First-principles data

According to SevenNet-l3i5 (machine-learned potential), Ba2SO (Pnnm) has an energy of mixing from BaO and BaS in the P63/mmc structure of 97.61 meV/atom.